Simulation summary

HSE03 predicts that the Cl$_{N}$ defect in Mn$_7$PdN$_2$ [P4/mmm, no. 123] (1/8 substitution) (remark: doubtful) has a total spin moment m$_s$ of the cell of 106.8 μ_B.
N12 predicts that the Ag$_{Ni}$ defect in Ti$_2$Pt$_2$NiCuAl$_2$ [P$\bar{4}$m2, no. 115] (1/4 substitution) has a substitution energy of 1.0 eV.